Computed values

At the LAK + Landauer transport level, Si at the Σ9 (114)[1-10] symmetric tilt grain boundary in bcc Mo (substituting for Mo, 1.19 solute atoms per nm²) (remark: the same calculation in r2SCAN missed its lab check on pure metals' clean boundaries) shows a change in specific resistance relative to the clean grain boundary of -0.046 fΩ m², a Sharvin-corrected specific resistance of 0.911 fΩ m², an average electron reflection coefficient of 51.9 % and a Landauer conductance per unit area of 0.5700 ×10¹⁵ S/m².

According to LAK + Landauer transport, C at the (11-24)[1-100] symmetric tilt grain boundary in hcp Ru (interstitial, 3.1 solute atoms/nm²) (remark: the same calculation in r2SCAN missed its lab check on pure metals' clean boundaries; may not be converged) has a change in specific resistance relative to the clean grain boundary of -0.132 fΩ m², a Sharvin-corrected specific resistance of 0.617 fΩ m², an average electron reflection coefficient of 52.2 % and a Landauer conductance per unit area of 0.8453 ×10¹⁵ S/m².

At the PBEsol + Landauer transport level, manganese at the Σ3 (111) coherent twin boundary with a [1-10] tilt axis in fcc copper (substitutional (Cu replaced), solute loading 3.01 atoms per nm²) (remark: the same calculation in r2SCAN missed its lab check on pure metals' clean boundaries; the solute hardly binds there; the solute's site lies off the boundary plane; what a magnetic solute adds depends strongly on the functional; may not be converged) shows a change in specific resistance relative to the clean grain boundary of 0.154 fΩ m², a Sharvin-corrected specific resistance of 0.180 fΩ m², an average electron reflection coefficient of 16.7 % and a Landauer conductance per unit area of 0.9279 ×10¹⁵ S/m².

At the LAK + Landauer transport level, ruthenium replacing nickel at a Σ5 (310)[001] symmetrical tilt boundary in CsCl-structured NiAl (3.86 solutes per nm² of boundary) (remark: the same calculation in r2SCAN missed its lab check on pure metals' clean boundaries; may not be converged) shows a change in specific resistance relative to the clean grain boundary of 0.069 fΩ m², a Sharvin-corrected specific resistance of 0.664 fΩ m², an average electron reflection coefficient of 39.8 % and a Landauer conductance per unit area of 0.6002 ×10¹⁵ S/m².